First-principles data

transition-state theory on ωB97M-V//r²SCAN+rVV10 gives the reaction Si2H6 → SiH2(SiH3)* + H* on amorphous HfO2 with 6.7 OH per nm² (1.19 nm² cell, gas at 10 Pa) (remark: r2SCAN+rVV10 missed its lab check on sticking probabilities; a lower path may exist; one patch of a glass that a learned potential made; other bonds change too; the saddle may be that of another motion; with estimated vibrations) a log10[k(250 °C)/s⁻¹] for the adsorbed precursor state reacting of 0.4.

r²SCAN+rVV10 gives the reaction Ru(tmm)(CO)3 → Ru(tmm)(CO)2* + CO* (Ru(tmm)(CO)3 = tricarbonyl(trimethylenemethane)ruthenium) at a full inhibitor layer of 1,3-diisopropylimidazol-2-ylidene (bound by IiPr → C9H15N2* + ½ H2; 1.9 per nm²) on bare Ru(0001) slab (supercell area of 1.57 nm²) (remark: not checked against measurements; a higher saddle may lie on the way; a spectator ligand has slipped on or left its metal; from a constrained structure, not a true saddle; the inhibitors move aside, over an unknown barrier) an ETS relative to the separated reactants of 1.08 eV, an ETS − EIS, with the adsorbed state as initial state (IS) of 1.56 eV and a ΔETS = ETS(with inhibitor) − ETS(without inhibitor), best site on each surface of 5.01 eV.

optB88-vdW//r²SCAN+rVV10 predicts that the reaction Ru(cymene)(chd) → Ru(chd)* + cymene* (Ru(cymene)(chd) = (1,3-cyclohexadiene)(p-cymene)ruthenium) at a full inhibitor layer of acetylacetone (enol) (bound by Hacac → C5H7O2* + ½ H2; 3.4 per nm²) on clean TiN(100) surface (supercell area of 1.78 nm²) (remark: not checked against measurements; a structure isn't fully relaxed; a surface atom is drawn up, over an unknown barrier; the top may be a constrained point on the way into the layer) has an ETS relative to the separated reactants of 6.55 eV and a ΔETS = ETS(with inhibitor) − ETS(without inhibitor), best site on each surface of 6.92 eV.

transition-state theory on rev-vdW-DF2//r²SCAN+rVV10 predicts that the reaction CCTBA → Co2(CO)5(C6H10)* + CO (CCTBA = dicobalt hexacarbonyl tert-butylacetylene) at a full inhibitor layer of (dimethylamino)trimethylsilane (bound by SiMe3(NMe2) + H* → SiC3H9* + C2H7N; 0.7 per nm²) on SiOCH model surface of methylated a-SiO2 (2.8 Si-CH3/nm², 1.4 OH/nm²) (A = 1.45 nm², P = 10 Pa) (remark: not checked against measurements; its electronic state is in doubt; one patch of a glass that a learned potential made; the slab may have a lower form; with estimated vibrations) has a log10 of the net rate per site in s⁻¹ at 150 °C, ignoring competing reactions of -24.8, a log10 of the net rate per site in s⁻¹ at 250 °C, ignoring competing reactions of -20.8 and a log10 of the net rate per site in s⁻¹ at 350 °C, ignoring competing reactions of -18.0.

rev-vdW-DF2//r²SCAN+rVV10 gives the reaction C3H7O* → C3H6 + OH* at a full inhibitor layer of isopropanol (bound by iPrOH → C3H7O* + ½ H2; 4.0 per nm²) on bare W(110) slab (supercell area of 1.48 nm²) (remark: r2SCAN+rVV10 missed its lab check on layers' densities and losses) an activation barrier of 0.95 eV, a largest local barrier along the path, from an on-path minimum of 0.84 eV, a ΔE_rxn (adsorbed products) of 0.38 eV, a reaction energy to the separated products of 0.79 eV and a reaction energy for desorption of the gaseous product of 0.41 eV.

rev-vdW-DF2//r²SCAN+rVV10 gives (cyclopentadienyl)tris(dimethylamido)hafnium adsorbed on a full inhibitor layer of octylphosphonic acid (bound by OctPO3H2 → PC8H18O3* + ½ H2; 5.4 per nm²) on bare Cu(111) slab (supercell area of 1.48 nm²) (remark: not checked against measurements) a ΔE_ads for the molecularly adsorbed state (negative = stable) of -0.51 eV.